Simulation summary

compound  symmetry  case  theory  remark  result
MnPd2Al  P4/mmm  -  vdW-DF2  not the ground state; doubtful: it includes the strain energy of another functional's geometry  ΔEf -0.43 eV per atom
triclinic CuFeBr2I2  P1  -  r2SCAN  -  cell volume per atom 33.7 Å3/atom
orthorhombic CuCo3Ni2  Amm2  -  PBEsol+DMFT  -  calculated energy gap 0.00 eV
GST124  -  nanosheet, -2% uniaxial strain along a shortest lattice vector  PBEsol  -  conduction-band effective mass 0.15 m_e
rhombohedral Ca2Au3Ga  R-3m  on the lattice of Ca2Pd3Ga  r2SCAN  -  average nearest-neighbour interatomic distance 2.754 Å; mean distance d_avg of the 12 nearest atoms from the Au site 2.948 Å
orthorhombic LaNiO3  Imma  -  PBEsol  -  electronic density of states near the Fermi level (within about 0.2 eV) 0.362 states/eV per atom
HfRhPdZn  I-4m2  -  rSCAN  -  calculated energy gap 0.00 eV
rhombohedral Sc6WO12  R-3  +1.2% biaxial strain in the (0001) plane  PBEsol  doubtful  hole eff. mass (directional harmonic avg.) 1.050 m_e
monoclinic BeMgHgSe3  Cm  -  r2SCAN  -  cell volume per atom 23.8 Å3/atom
hexagonal Hf6CuGa2  P-62m  -  AM05  -  cell volume per atom 18.8 Å3/atom
monoclinic ordered ZnS0.25Se0.25Te0.5  C2/m  -  AM05  -  ΔEf -0.28 eV per atom
tetragonal LaNiRhSn2  P4/nmm  -1.5% biaxial strain in the (001) plane  PBEsol  -  cell volume per atom 20.1 Å3/atom
monoclinic CH7P7O4  Pc  -  HSE06+D3(BJ)  -  calculated direct band gap 2.399 eV
Zr3In2Ga  P4/mmm  -2.25% uniaxial strain along [100]  r2SCAN  -  length of lattice vector c 13.00 Å; theoretical density 7.687 g/cm3; average nearest-neighbour interatomic distance 2.984 Å; shortest Ga–X distance (X in the first shell) 2.923 Å; maximum distance from Ga to its first-shell neighbors 3.127 Å; average strain perpendicular to the loading direction 0.612 %
trigonal CsCaSbCl6  P312  -0.5% biaxial strain in the (0001) plane  optB88-vdW  -  calculated energy gap 3.43 eV
TiMnCo4  F-43m  +3% biaxial strain in the (001) plane  PBEsol  -  cell volume per atom 12.0 Å3/atom
rhombohedral InGa3BP5  R3m  -0.75% biaxial strain in the (11-20) plane  MACE-MPA-0 (machine-learned potential)  -  E(ε) − E(0) 1.053 meV per atom; mean in-plane stress (negative in compression) -1.127 GPa
orthorhombic Au4CoGa  Cmmm  -  PBEsol  without LO-TO splitting  highest-frequency Γ mode without LO–TO splitting 198 cm⁻¹
tetragonal MgAu2SnS4  P-42m  -  HSE06  -  calculated energy gap 0.67 eV
monoclinic TaW2S6  Cm  -  vdW-DF  doubtful: it includes the strain energy of another functional's geometry  ΔEf -1.01 eV per atom
monoclinic Sc6Co3AsP2  C2  at 2.5 GPa  PET-MAD-S 1.6 (machine-learned potential)  -  cell volume per atom 16.4 Å3/atom
monoclinic ordered Ba0.5Sr0.5Tl2Te2  P2/m  -  r2SCAN+rVV10  -  hole eff. mass (directional harmonic avg.) 0.303 m_e
monoclinic Mg2Pb3GeSn2Se8  C2/m  -  HSE06  -  calculated direct band gap 0.464 eV
tetragonal Sr2Ca2Sb2Se  I4/mmm  -  MACE-MPA-0 (machine-learned potential)  -  ΔEf -1.24 eV per atom
triclinic C32H30O8S2  P-1  -  HSE06+D3(BJ)  doubtful: the k-points may have missed a band edge, or a crossing of bands  conduction-band effective mass 3.90 m_e
Y6CoBiSb  P-6  +2% biaxial strain in the (10-10) plane  PBEsol  -  E(ε) − E(0) 6.387 meV per atom; mean in-plane stress (negative in compression) 1.893 GPa
AgSbH6  I4/mmm  -  LDA  -  electronic density of states near the Fermi level (within about 0.4 eV) 0.128 states/eV per atom
orthorhombic La3RuSn  Fmmm  -  PET-OMat-S (machine-learned potential)  -  arithmetic mean of the Voigt and Reuss shear moduli 15.16 GPa; VRH Young's modulus 41.24 GPa; Poisson's ratio from the Hill-averaged bulk and shear moduli 0.360; aggregate compressional wave velocity VP 3.062 km/s; vt (polycrystal) 1.433 km/s; θD from elastic constants 157.0 K
rhombohedral SrPdSb2O6  R3  -  r2SCANh  -  calculated energy gap 1.33 eV
tetragonal Hf4CrC2N3  I4mm  on the lattice of Ti4CrC2N3  HSE06  -  magnetization M 0.26 μB/atom
monoclinic C3H3BrN2O3  P2_1/m  +1% biaxial strain in the (001) plane  r2SCAN+D3(BJ)  -  cell volume per atom 11.9 Å3/atom
rhombohedral Zr5S8  R-3m  -  vdW-DF3-opt2  -  cell volume per atom 20.6 Å3/atom